{"formula": "Cs3AuSe2", "sg": "R-3c", "xc": "r2SCAN", "r2SCAN band gap without spin-orbit coupling [eV]": 2.35}
{"formula": "rhombohedral Sc3AlO6", "sg": "R-3", "xc": "r2SCAN", "r2SCAN band gap without spin-orbit coupling [eV]": 4.98}
{"formula": "CsTaS3", "sg": "P63mc", "xc": "r2SCAN", "r2SCAN band gap without spin-orbit coupling [eV]": 0.56}
{"formula": "Cs2KRhF6", "sg": "Fm-3m", "xc": "r2SCAN", "r2SCAN band gap without spin-orbit coupling [eV]": 2.75}